r²SCAN+rVV10 with HSE06 band edges gives Fm-3m Rb2PtCl6(110) on Fd-3m Si(110), fit 2 a VBM of the film relative to the substrate of -1.59 eV and a CBM of the film relative to the substrate of 0.313 eV.